Computed values

Within HSE06, Cs2PoF6 (space group P-3m1) is found to have a calculated energy gap of 6.02 eV.

LiInGeS$_4$ (space group I$\bar{4}$, no. 82) was studied in r²SCAN+rVV10, where its calculated E$_g$^dir equals 2.79 eV.